Within HSE06+D3(BJ), an O vacancy with added H near the interface of amorphous HfO2 on monolayer WSe2 (2.0 Å from interface 1 on the amorphous HfO2 side) (remark: one site in one model; the defect moves or rebonds away from this site; includes a wider rearrangement of the stack; a lower structure may be missing; the passivant doesn't stay bonded at the defect; binding against interstitial H probably comes from the glass's unlike sites, not an attraction; a nearby site is lower; a lower state of another sort isn't counted; an unsure charge correction; not checked against measurements) is found to have a binding energy (positive if bound) relative to interstitial H 5.3 Å into the amorphous HfO2 (Fermi level at mid-gap of monolayer WSe2) of 0.47 eV.